r2SCAN+rVV10 gives Cs4KCuO2S [P4/mmm] a CBM effective mass of 0.72 m_0. r2SCAN+rVV10 predicts that orthorhombic Cs2MnAlS4 [Fddd, no. 70] has a CBM effective mass of 4.20 m_0.